Crystal; Symmetry; System; Theory; Remark; Result
amorphous In-Ga-Zn oxide (In:Ga:Zn = 1:4:1); -; "O atom (neighbours Ga at 1.80 Å (which has 4 O), Ga at 2.03 Å (3 O), In at 2.11 Å (5 O); 3.17 Å from the defect) at an O vacancy (charge 0; the missing O was bonded to 1 In and 3 Ga; nearest metals Ga at 1.5 Å, Ga at 2.0 Å, Ga at 2.4 Å, In at 2.5 Å and Ga at 3.2 Å), 1 eV broadening, energy scale calibrated to ZnO's measured peak"; LAK with a full core hole on r2SCAN geometries; "such values missed their lab check; a learned potential made the glass"; "O K-edge XANES onset energy at σ = 0.25 Mb 531.50 eV; E_centroid (O K-edge XAS, 528–548 eV) 538.42 eV; energy position of peak 1 of 3 in the O K-edge X-ray absorption near-edge structure 533.5 eV; photon energy of O K-edge absorption peak 2 of 3 535.8 eV; hν at O K-edge XAS peak 3 of 3 544.8 eV"
C14 YOs₂; -; single-crystalline, specularity parameter p = 0, average over crystal orientations; RPBE + a Boltzmann size-effect model; "not checked against measurements; its bulk resistivity comes from a calculation that missed its lab check; the phonons aren't converged; the lattice has imaginary phonons at 295 K in one or more functionals; the mean free path is too short for Boltzmann transport to be reliable"; "thin-film resistivity at 295 K and 5 nm thickness 108 micro-ohm cm; thin-film resistivity at 295 K and 10 nm thickness 102 micro-ohm cm; thin-film resistivity at 295 K and 20 nm thickness 99.3 micro-ohm cm; thin-film resistivity at 295 K and 50 nm thickness 97.6 micro-ohm cm"
amorphous HfO2 on monolayer WSe2; -; "O atom (bonded to 3 Hf at 2.09 to 2.19 Å; 3.1 Å from the defect's centre; 4.6 Å into the amorphous HfO2 from the interface) at an O vacancy (charge +2; 6.4 Å into the amorphous HfO2 from the interface) in a stack"; PBEsol ΔSCF on HSE06+D3(BJ) geometries; "atoms' shifts narrowly missed their lab check; one small model of the interface; includes a wider rearrangement of the stack; an unsure alignment; atoms move off their sites; the defect has rebonded away from its first site"; "ΔBE(O 1s) vs. the interior mean of defect-free amorphous HfO₂ 0.53 eV; initial-state O 1s CLS vs. the mean line of the defect-free a-HfO₂ interior 0.58 eV; final-state shift ΔEFS(O 1s) vs. the mean line inside a-HfO₂ without the defect -0.05 eV"
second intermediate in the cleavage of the Ge–Si bond of the SiGe cluster model GeH₂(OH)-SiH₃ by NH₂O⁻ in aqueous solution; -; "3 further explicit waters, etchant at 1 mol/L, associative path; at this point: with the bond broken and a new group on the center"; ωB97M-V/SMD//B3LYP-D4; -; "IAO partial charge of the central Ge 1.17 e; IAO partial charge of the leaving silicon atom -0.28 e"
InGaZnO4; P2/m; N on O's site next to a vacancy of Zn, with its cations ordered, on the O site with 2 Ga + 2 Zn neighbours at a mean 2.03 Å, net spin 0 μB at charge -1 and 1 μB at charge -2, in a metastable form at charge -1; DD-r2SCAN; "one charge is never the lowest (negative U); a lower electronic state was found; such values missed their lab check"; "lattice relaxation energy in charge state -1, starting from the relaxed structure of charge state -2 0.78 eV; Huang–Rhys factor on the q = -1 potential energy surface, starting from the q = -2 structure 20; effective phonon energy ħΩ in charge state -1, along the -1/-2 configuration coordinate 31 meV; lattice relaxation energy in charge state -2, starting from the relaxed structure of charge state -1 0.91 eV; Huang–Rhys factor on the q = -2 potential energy surface, starting from the q = -1 structure 23; effective phonon energy ħΩ in charge state -2, along the -1/-2 configuration coordinate 34 meV"
gaseous SiH3(dmae); -; name: (2-dimethylaminoethoxy)silane; binary-encounter-Bethe (BEB) theory on G0W0 levels//ωB97X-D3(BJ); this method missed its lab check; total electron-impact ionization cross section at the peak 19.8 Å²
gaseous Rh(acac)(C2H4)2; -; name: (acetylacetonato)bis(ethylene)rhodium; G0W0@ωB97X-D3(BJ)//ωB97X-D3(BJ); not checked against measurements; "vertical ionization energy from occupied level 7 (counted from the HOMO, degenerate levels as one) 10.5 eV; vertical ionization energy from occupied level 8 (counted from the HOMO, degenerate levels as one) 11.0 eV; vertical ionization energy from occupied level 9 (counted from the HOMO, degenerate levels as one) 11.2 eV; vertical ionization energy from occupied level 10 (counted from the HOMO, degenerate levels as one) 12.0 eV; vertical ionization energy from occupied level 11 (counted from the HOMO, degenerate levels as one) 12.6 eV; vertical ionization energy from occupied level 12 (counted from the HOMO, degenerate levels as one) 12.8 eV"
aqueous-phase reaction in which the HO₂⁻ anion oxidizes the Si-H bond of a SiH(SiH₃)₂-H cluster used to model silicon; -; etchant conc. 1 M, multistep oxidation, 0 extra explicit H2O; r2SCAN-D4/SMD//B3LYP-D4; "this method missed its lab check; in ωB97M-V/SMD it lies below a neighboring minimum, so is no barrier from that side; with so few waters the separated reactants lie too high, so the etchant seems too reactive"; ΔG of TS1 for Si-O bond formation at 25 °C with respect to the separate reactants 17.7 kJ mol⁻¹